First-principles data

r2SCAN with HSE06 band edges + a polaron self-interaction correction gives a potassium substitutional on gallium in GaAl7N8 (Cm, no. 8) (ordered phase of the alloy) (remark: the host's gap may be too narrow) a (-/2-) level relative to the valence band maximum of 2.57 eV and a (-/2-) level's depth below the conduction band minimum of 2.66 eV. LAK on r2SCAN geometries gives an O atom (bonded to 3 In; 3.73 Å from the defect) at interstitial H (charge +1; as a hydroxyl; nearest metals Ga at 2.3 Å, In at 2.6 Å, In at 2.7 Å, In at 2.9 Å and In at 2.9 Å) in amorphous In-Ga-Zn oxide (In:Ga:Zn = 2:3:1) (remark: such values missed their lab check; a learned potential made the glass) a C_Q(¹⁷O) of 5.39 MHz. DD-r2SCAN gives Mg on Hf's site next to a vacancy of O in monoclinic HfO2 (P21/c) (on the O site with 4 Hf neighbours at a mean 2.20 Å, net spin 1 μB at charge -1 and 0 μB at charge -2, in a metastable form at charge -1) (remark: the host also self-traps holes; such values missed their lab check) a FWHM at 0 K of the luminescence from hole capture by a centre of charge -2 of 0.49 eV. r²SCAN gives a Si dangling bond (backed by two Si and one Ge, a centre of the Pb family) with P in place of the Si near the interface of SiO2 layer on Si0.75Ge0.25(001) strained to match silicon in-plane (0.9 Å from interface 1 on the Si0.75Ge0.25 side) (remark: one site in one model; shallow levels aren't counted) a stable charge state q for E_F anywhere in the Si0.75Ge0.25 band gap of 0.00 e. PBEsol ΔSCF on r2SCAN geometries gives a Hf atom (bonded to 6 O at 1.99 to 2.17 Å; 2.0 Å from the defect's centre; 3.1 Å into the monoclinic HfO2(010) from the electrode's outer plane) at an O vacancy (4.1 Å into the monoclinic HfO2(010) from the electrode's outer plane) in a stack of monoclinic HfO2(010) between TiN(001) electrodes with 7.5 more O per nm² (remark: atoms' shifts narrowly missed their lab check; one small model of the interface; includes a wider rearrangement of the stack; atoms move off their sites; the defect has rebonded away from its first site; a lower structure may be missing; the frozen core made Hf's shifts 21% too large in test molecules) a Hf 4f core-level shift relative to the same atom in the defect-free structure of 0.23 eV, a ΔE_B^initial(Hf 4f) vs. the same atom without the defect of 0.23 eV and a final-state contribution to the Hf 4f core-level shift relative to the same atom without the defect of 0.00 eV. HSE06 predicts that S on N's site next to a vacancy of N in BN (F-43m) (charge +1, spin 1/2, about Cs symmetry, nucleus: B with 2 N at 1.55 Å, 1 S at 1.87 Å and 1 B at 2.00 Å, 2.66 Å from the atom with the most spin) (remark: a lower, rearranged state exists; in a test radical the isotropic part was over 25% off the all-electron value) has an isotropic hyperfine parameter a for ¹¹B of 128 MHz and a ¹¹B anisotropic hyperfine constant b (A∥ = a + 2b) of 11.0 MHz. r2SCAN+rVV10 gives a free-standing (100) film of 6 cation layers cut from polar orthorhombic (Pca21) Hf0.5Zr0.5O2 (polar axis c, Hf and Zr in alternate planes, 1×2 cell, bare, doped with 1 Mg for Hf and 1 O vacancy per 51 Å² cell, dopants in the middle layers) (remark: not checked against measurements; the doped film is only metastable; includes a rearrangement of a face; its sign can depend on which middle layer the dopants took) a doping-induced change in the work function difference between faces (initially higher vacuum-level face minus initially lower) of -0.26 eV. r2SCAN-D4//ωB97X-D3(BJ) predicts that the gas-phase formation of HfH2(CH3O)2 and CH3OH from HfH(CH3O)3 and H2 by protonolysis (remark: the same calculation in ωB97M-V missed its lab check on transition metals' reaction enthalpies) has an enthalpy of reaction at 298 K of 184.6 kJ/mol.